Calculated properties

Mo diffusion in fcc Rh along the Σ3 (112) symmetric tilt grain boundary with tilt axis [11̄0] by RPBE (remark: the same calculation in r2SCAN missed its lab check) → ΔE_seg (reference: most stable solute site in bulk Rh, negative = segregation favored) -0.06 eV